Crystal  Space group  System  Theory  Remark  Result
clean W(110)  -  Br atom (bonded to Hf, and to W of the surface; one of 2 alike) of intact adsorbed HfBr4, coverage 0.88 per nm²  r2SCAN on r2SCAN+rVV10 geometries  at best metastable, as a reacted form is lower  ground-state Bader charge of Br -0.61 e; net Bader charge of the core-ionized bromine atom, core-hole charge included -0.04 e; adsorbate Bader electron gain in the core-hole state (overstates charge transfer) 0.64
the reaction SiO* → O* + Si* on Al-terminated Al3Ta(110)  -  -  r2SCAN+rVV10//rev-vdW-DF2  the same calculation in rev-vdW-DF2 missed its lab check  Ea from the adsorbed reactant 0.13 eV; transition-state energy referenced to the vapor-phase reactant -2.38 eV
the gas-phase dissociative electron attachment e⁻ + SbOCl → SbO⁻ + Cl  -  -  B2GP-PLYP-D3(BJ)//ωB97X-D3(BJ)  not checked against measurements  thermodynamic energy threshold E_thr at 0 K 1.93 eV
bixbyite In2O3  Ia-3  Zn on In's site next to interstitial H, charge +1, spin 1/2, on the In site with 6 O at a mean 2.19 Å, about C1 symmetry, nucleus: In with 6 O at 2.15 to 2.26 Å, 2.26 Å from the atom with the most spin  DD-PBE0 on HSE06 geometries  the isotropic part lacks core polarization  isotropic hyperfine coupling constant a_iso for ¹¹⁵In -57.9 MHz; b(¹¹⁵In) (A∥ = a + 2b) -1.88 MHz
amorphous In-Ga-Zn oxide (In:Ga:Zn = 1:1:2)  -  Zn atom (neighbours O at 1.92, 1.97, 1.98 and 2.06 Å; nearest metal Zn at 2.86 Å), defect-free, quenched sample 3  r2SCAN  not checked against measurements; a learned potential made the glass  initial-state Zn 1s core-level binding energy shift relative to the Zn average in the defect-free film -0.20 eV
Ge-Ge bond cleavage in Ge(GeH3)(OH)2-GeH3 (a cluster model of germanium) by OH⁻ in aqueous solution  -  3 further explicit waters, etchant at 1 mol/L, associative path  ωB97M-V/SMD//B3LYP-D4  this method missed its lab check; ωB97M-V's barriers for Ge and SiGe are far above those from measured etch rates  gas-phase ΔEel part of the activation Gibbs energy at 25 °C -84.1 kJ/mol; continuum solvation contribution to the Gibbs energy of activation at 25 °C 97.7 kJ/mol; ZPE correction to the activation free energy at 25 °C 1.7 kJ/mol; thermal enthalpy contribution to the Gibbs free energy of activation at 25 °C -4.0 kJ/mol; entropy correction (-TΔS) to the Gibbs activation energy at 25 °C 63.3 kJ/mol
H-covered Si(001)-2×1, calculated in a cell of four dimers  -  reaction H* + H* → H2(g) (recombinative desorption) at neighbouring atoms of two dimers in one row (Si-H and Si-H), 1.18 nm² cell  r2SCAN+rVV10  this method missed its lab check on barriers  forward activation energy 2.34 eV; reverse barrier from the adsorbed products 0.07 eV; energetic span δE, max(Ej − Ei) with state j after state i, desorption included 2.34 eV
(2×1)-reconstructed Si0.5Ge0.5(100) with each dimer atom capped by one H  -  tricarbonyl(trimethylenemethane)ruthenium adsorbed, 1.22 nm² cell, gas at 10 Pa  transition-state theory on ωB97M-V//r2SCAN+rVV10  not checked against measurements; one random arrangement of the alloy  log10 θ_mol,eq (fractional, non-reactive) at 250 °C -8.7
amorphous InGaZnO4 of low density (5.53 g/cm³)  -  Ga atom (neighbours O at 1.83, 1.87 and 1.88 Å; H at 1.66 Å; nearest metal Ga at 2.95 Å; 1.66 Å from the defect) at an O vacancy holding one H (charge 0; as H on metal; the missing O was bonded to 1 In, 1 Ga and 2 Zn; nearest metals Ga at 1.9 Å, Zn at 2.0 Å, In at 2.2 Å, Zn at 2.7 Å and Ga at 3.5 Å)  LAK on r2SCAN geometries  not checked against measurements; a learned potential made the glass; it may ionize in a larger cell; the isotropic part lacks core polarization; this form is never the stable one in HSE06  ⁶⁹Ga isotropic hyperfine coupling constant 120 MHz; smallest-magnitude principal value of the ⁶⁹Ga hyperfine tensor 114 MHz; intermediate-magnitude principal component of the gallium-69 hyperfine interaction 115 MHz; principal ⁶⁹Ga HFCC (largest in magnitude) 132 MHz
non-crystalline In–Ga–Zn oxide with [In]:[Ga]:[Zn] = 1:4:1  -  Ga atom (bonded to 4 O; 3.53 Å from the defect) at an O vacancy holding two H (charge 0; as two H on metals; the missing O was bonded to 3 Ga; nearest metals Ga at 1.8 Å, Ga at 2.0 Å, Ga at 2.4 Å, Ga at 2.8 Å and Zn at 3.2 Å)  r2SCAN  not checked against measurements; a learned potential made the glass; with the core hole its sign may differ  initial-state Ga 1s core-level binding energy shift relative to the Ga average in the defect-free film 0.15 eV; initial-state Ga 1s core-level binding energy shift relative to the same atom in the defect-free structure -0.06 eV
Y3Zn11  Immm  r2SCAN structure, axes a < b < c  r2SCAN with spin–orbit coupling  -  ρ₀λ product along a (constant mean free path approximation) 11.5 ×10⁻¹⁶ Ω m²; ρλ along the b axis at constant λ 21.1 ×10⁻¹⁶ Ω m²; c-axis ρ₀λ figure of merit in the constant-mean-free-path approximation 18.8 ×10⁻¹⁶ Ω m²; ratio λ/⟨σ⟩ of mean free path to direction-averaged conductivity (constant λ) 16.0 ×10⁻¹⁶ Ω m²
a-SiC:H (42 at.% H, Si40C44H60)  -  one H2O molecule  PBE0-D3(BJ) on r2SCAN+rVV10 geometries  not checked against measurements; the glass is a bond-switching model; in some cells a lower path may be missing, or what the saddle joins is unconfirmed, or the barrier is only a lower bound for its path  5-cell median of the bottleneck energy on the easiest permeation path through the glass, relative to the permeant in vacuum 0.96 eV; median diffusion activation energy ED (5 cells, maximum along the most favourable pathway through the glass, measured from the most stable site) 1.40 eV